Within GGA-PBEsol, tetragonal MnNd2Pb2Re (P-4m2, no. 115) is found to have a spin polarisation near the Fermi level of 66.14 % and a largest spin moment on one atom of 3.055 μB.
Within DFT-LDA, tetragonal FeIr2Rh (I-4m2, no. 119) is found to have a net magnetic moment of 0.5 μB/atom.
Within r2SCAN meta-GGA, TaIrCu4 (F-43m) is found to have a bulk modulus of 234 GPa.
rhombohedral FeIn2O6Sn (R-3, no. 148) (AFM stacking of FM (0001) layers) was studied in r2SCAN meta-GGA (remark: doubtful: the cell isn't fully relaxed), where its volume equals 12 Å³/atom.
Within r2SCAN meta-GGA, ZrInAl2 (P4/mmm) is found to have a formation energy of -0.4 eV/atom.
tetragonal La2Pt3RhSn4 (P-4m2, no. 115) was studied in LAK, where its theoretical band gap equals 0.0 eV.
Within r²SCAN+rVV10, rhombohedral AsPPb2Rb2 (R3m, no. 160) is found to have a hole mass (harmonic mean over directions) of 0.445 m_e.
In4BP3As2 (Imm2) was studied in r2SCAN meta-GGA, where its mean electron effective mass equals 0.27 m_e.
Within rVV10, trigonal Ag4Co3Cu5 (P3m1, no. 156) is found to have a density of states within about 0.4 eV of the Fermi level of 0.595 states/eV per atom, a spin polarisation near the Fermi level of -47.33 % and a largest spin moment on one atom of 1.699 μB.
Ti2Ag3 (I4/mmm) (at 5 GPa) was studied in HSE06 hybrid DFT, where its density of states within about 0.2 eV of the Fermi level equals 0.428 states/eV per atom, its spin polarisation near the Fermi level equals -3.49 % and its largest spin moment on one atom equals 0.966 μB.
rhombohedral Cu2GaInO4 (R-3m, no. 166) was studied in GGA-PBEsol, where its theoretical smallest direct gap equals 0.903 eV.
orthorhombic GaInSTe (Ima2, no. 46) was studied in PET-OMat-S (machine-learned potential), where its formation energy equals -0.3 eV/atom.
Na2SnBrI3 (I4mm) was studied in r2SCAN meta-GGA, where its volume equals 44 Å³/atom.
rhombohedral Hf2MgPt4Zn (R-3m, no. 166) (uniaxial strain ε = -1.2% along [0001]) was studied in r²SCAN+SOC, where its volume equals 17 Å³/atom.
Within PET-OMat-S (machine-learned potential), Ca3Ga4Si2 (C2/m) is found to have a volume of 22 Å³/atom.
Within MACE-MPA-0 (machine-learned potential), monoclinic Ge3Ta2 (C2/m, no. 12) (remark: without LO-TO splitting) is found to have a highest zone-center phonon frequency of 246 cm-1.
Within r2SCAN meta-GGA, monoclinic Cu2KNaRb2Sb2 (Pm, no. 6) is found to have a volume of 33 Å³/atom.
Within HSE06 hybrid DFT, tetragonal BaClLuTe2 (P4/mmm, no. 123) is found to have a formation energy of -1.9 eV/atom.
Within rigid-ion Morse (force field), tetragonal O10Si3Sr4 (I4/mmm, no. 139) is found to have a lowest optical phonon at the zone centre (negative if imaginary) of 84.95 cm⁻¹.
trigonal Al2O9Sr3Ti (P-3m1, no. 164) was studied in r2SCAN meta-GGA, where its density of states within about 0.4 eV of the Fermi level equals 0.537 states/eV per atom.
Within GGA-PBEsol, tetragonal Ag4LiZn4 (I4/mmm, no. 139) is found to have a lowest optical phonon at the zone centre (negative if imaginary) of 84.90 cm⁻¹.
hexagonal TaTi5 (P-62m, no. 189) (uniaxial strain ε = +1.2% along [0001]) was studied in HSE12s, where its volume equals 18 Å³/atom.
cubic LaN4Sm3 (Pm-3m, no. 221) (uniaxial strain ε = -3.6% along [110]) was studied in r2SCAN meta-GGA, where its net magnetic moment equals 1.9 μB/atom.
tetragonal F2InMoO (P4/mmm, no. 123) was studied in r2SCAN meta-GGA, where its density of states within about 0.2 eV of the Fermi level equals 0.499 states/eV per atom.